First-principles data

## amorphous ternary oxide containing gallium and zinc in a mole ratio of 2 to 1, Ga atom (neighbours O at 1.87, 1.91, 1.98 and 2.00 Å; H at 1.68 Å; nearest metal Ga at 2.88 Å; 1.68 Å from the defect) at an O vacancy holding one H (charge +1; as H on metal; the missing O was bonded to 2 Ga and 1 Zn; nearest metals Ga at 1.7 Å, Zn at 1.8 Å, Ga at 3.0 Å, Zn at 3.3 Å and Ga at 3.5 Å)
r²SCAN results
remark: such values missed their lab check; a learned potential made the glass
⁷¹Ga C_Q: -8.4 MHz
asymmetry parameter η of the electric field gradient tensor: 0.72